First-principles data

| Crystal | Space group | Method | Average bond length from Pd to its 14 closest atoms [angstrom] |
|---|---|---|---|
| Ta10CuPd | P-1 | r2SCAN | 3.015 |